| Formula | Symmetry | Method | Density [g/cm³] | Mean distance to the nearest neighbour [Å] | Lattice constant a [Å] | Mean distance from the Zn site to its 6 nearest neighbours [Å] |
|---|---|---|---|---|---|---|
| zinc germanium nitride (ZnGeN2) | R-3m | DFT-PBE | 6.987 | 2.102 | 2.991 | 2.245 |